CsF₈MoSn₂ (space group P1̄, No. 2) was studied in r2SCAN+U, where its effective density of states for holes at T = 300 K equals 9.5e+19 per cm³, its splitting between the top valence band and the next same-spin band equals 0.15 eV and its separation of the valence-band edges of the two spin channels equals 0.15 eV.
Within r2SCAN+U, Co₃MgNiO₈ (space group R3̄m, No. 166) is found to have an effective density of states for holes at T = 300 K of 2.3e+20 per cm³, a splitting between the top valence band and the next same-spin band of 0.29 eV and a separation of the valence-band edges of the two spin channels of 0.29 eV.
F₆LaMo (space group C2/m, No. 12) was studied in r2SCAN+U, where its effective density of states for holes at T = 300 K equals 3.2e+20 per cm³, its splitting between the top valence band and the next same-spin band equals 0.02 eV and its separation of the valence-band edges of the two spin channels equals 2.87 eV.
Within r2SCAN+rVV10, GdH₂I₄U (space group P6̄m2, No. 187) is found to have an effective density of states for holes at T = 300 K of 2.7e+20 per cm³, a splitting between the top valence band and the next same-spin band of 0.00 eV and a separation of the valence-band edges of the two spin channels of 2.21 eV.
AmCaCrO₄ (space group P1̄, No. 2) was studied in r2SCAN+U, where its effective density of states for holes at T = 300 K equals 1.6e+21 per cm³, its splitting between the top valence band and the next same-spin band equals 0.01 eV and its separation of the valence-band edges of the two spin channels equals 0.02 eV.
Ba4GdCo3O12 (space group Cm) was studied in r2SCAN+U, where its effective density of states for holes at T = 300 K equals 3.2e+20 per cm³, its splitting between the top valence band and the next same-spin band equals 0.14 eV and its separation of the valence-band edges of the two spin channels equals 0.15 eV.
Within r2SCAN+rVV10, CrCsSe₃Zn (space group P2₁/m, No. 11) is found to have an effective density of states for holes at T = 300 K of 4.4e+19 per cm³, a splitting between the top valence band and the next same-spin band of 0.09 eV and a separation of the valence-band edges of the two spin channels of 0.15 eV.
Fr₂NpS₃ (space group C2/c, No. 15) was studied in r2SCAN+rVV10, where its effective density of states for holes at T = 300 K equals 2.8e+20 per cm³, its splitting between the top valence band and the next same-spin band equals 0.56 eV and its separation of the valence-band edges of the two spin channels equals 1.03 eV.
Within r2SCAN+U, Cr₂F₈FePb (space group P1̄, No. 2) is found to have an effective density of states for holes at T = 300 K of 1.6e+21 per cm³, a splitting between the top valence band and the next same-spin band of 0.03 eV and a separation of the valence-band edges of the two spin channels of 2.32 eV.
Within r2SCAN+U+rVV10, Br₅CoFr₃ (space group I4/mcm, No. 140) is found to have an effective density of states for holes at T = 300 K of 5.3e+20 per cm³, a splitting between the top valence band and the next same-spin band of 0.00 eV and a separation of the valence-band edges of the two spin channels of 0.01 eV.
Within r2SCAN+rVV10, Na₃Te₆ThTi₂ (space group C2/m, No. 12) is found to have an effective density of states for holes at T = 300 K of 6e+19 per cm³, a splitting between the top valence band and the next same-spin band of 0.23 eV and a separation of the valence-band edges of the two spin channels of 0.91 eV.
LiNi2AtO6 (space group R3) was studied in r2SCAN+U, where its effective density of states for holes at T = 300 K equals 1.3e+21 per cm³, its splitting between the top valence band and the next same-spin band equals 0.00 eV and its separation of the valence-band edges of the two spin channels equals 0.09 eV.